Calculated properties

When TeSeO4 (Cc) is calculated with r2SCAN, the refractive indices for light polarised (along c) is 1.853, the refractive indices for light polarised (along b) is 2.084 and the refractive indices for light polarised (at θ = 56° from z and φ = 0° from x) is 2.289.
When Er₂Mg₂Ru (I4/mmm, no. 139) is calculated with r2SCAN, the plasma energy is 4.7 eV, the root mean square Fermi speed is 0.66 ×10⁶ m/s, the states of both spins at Fermi level is 0.46 per eV per atom, the electron phonon coupling lambda is 0.23, the transport electron phonon coupling is 0.22 and the phonon energy below which half of the transport coupling lies is 17 meV.
We ran r2SCAN on beta-NaFeO2-type LiInS₂ (at 300 K) and found that its frequency below which heat is carried (50%) is 37 cm-1 and its frequency below which heat is carried (90%) is 91 cm-1.
When FeSO₃ (R3̄, no. 148) (at 600 K) is calculated with r2SCAN+U, the lattice thermal conductivity is 1.5 W/(m K), the isotopically pure lattice thermal conductivity is 1.5 W/(m K), the lattice thermal conductivity in 100 nm grains is 1.4 W/(m K), the lattice thermal diffusivity is 0.49 mm²/s, the isochoric heat capacity is 3.02 MJ/(m³ K) and the heat capacity weighted anharmonic linewidth percent of frequency is 7.0.